formula; case; method; stress along the loading direction at 0% strain [GPa]; stress along the loading direction at 3% strain [GPa]; stress along the loading direction at 6% strain [GPa]; stress along the loading direction at 9% strain [GPa]; stress along the loading direction at 12% strain [GPa]; stress along the loading direction at 15% strain [GPa]
defect-free fcc Cu; pulled normal to (335) at 0 K with the lateral lattice held and no shear, in its smallest cell, which allows no slip, tension positive; r2SCAN; 0.1; 6.8; 12.1; 16.3; 19.4; 21.6